Computed values

A neutral Co-on-Mn antisite in Mn2CoAl3 (P4/mmm) (24-atom cell, from the pure elements) was studied in vdW-DF2 (remark: doubtful: it includes the strain energy of another functional's geometry), where its ΔE_f equals -0.06 eV. A neutral Ti-on-Cr antisite in Ti3CrN4 (R-3m) (vs. pure elements, 32 atoms/cell) was studied in DFT (PBEsol), where its ΔE_f equals -2.64 eV. Within SOGGA11, a neutral vacant Mg site in Ca2MgZn3 (P6_3/mmc) (vs. pure elements, 36 atoms/cell) (remark: doubtful: it includes the strain energy of another functional's geometry) is found to have a ΔE_f of 0.80 eV. A neutral Se-on-Sb antisite in In3SbSe2 (I4/mmm) (vs. pure elements, 30 atoms/cell) was studied in r2SCAN+SOC, where its ΔE_f equals -0.75 eV.